Computed values

When the (11-20) surface of Co3PdNi (R3m) (8.9 Å film) is calculated with r²SCAN (remark: doubtful: it includes the strain energy of another functional's geometry), the surface energy is 1.99 J/m2.

When a neutral Ni vacancy (V_Ni) in tetragonal Sr-Pt-Ni-Ga compound SrPtNiGa2 (P4/nmm, no. 129) (30-site supercell, all Δμ = 0 relative to the elemental phases) is calculated with optB88-vdW (remark: doubtful: it includes the strain energy of another functional's geometry), the formation energy E_f is 0.54 eV.

We ran optPBE-vdW on a (010) slab of orthorhombic GaNbO4 (gallium niobium oxide) (Pnc2, no. 30) (4.7 Å slab) and found that its ionization energy is 8.81 eV.

When orthorhombic Mg-Rh-Bi compound Mg5Rh6Bi (Cmmm, no. 65) is calculated with PBEsol, the N(E) within ~0.4 eV of EF is 0.398 states/eV per atom, the G_VRH is 74.00 GPa, the VRH Young's modulus is 188.0 GPa, the Poisson's ratio (Hill) is 0.270, the vL (polycrystal) is 5.213 km s⁻¹ and the S-wave velocity of the polycrystalline material is 2.926 km s⁻¹.

When rhombohedral BiHg6Ag2SbO12 (R-3, no. 148) is calculated with SevenNet-l3i5+D3(BJ) (machine-learned potential), the ΔHf is -0.57 eV per atom.

When orthorhombic Mn2LaSiN (Cmcm, no. 63) is calculated with PBEsol (remark: not the ground state), the vL (polycrystal) is 6.187 km s⁻¹, the S-wave velocity of the polycrystalline material is 3.381 km s⁻¹ and the Debye temperature from elastic constants is 465.2 K.

We ran r²SCAN on rhombohedral Ti2Cr2C3 (titanium chromium carbide) (R-3m, no. 166) and found that its N(E) within ~0.2 eV of EF is 0.747 states/eV per atom.

We ran r²SCAN-L on tetragonal Y-Sc-Au-Ag compound YScAuAg (P4mm, no. 99) and found that its N(E) within ~0.2 eV of EF is 0.696 states/eV per atom and its average band velocity magnitude at EF is 4.509 10⁵ m/s.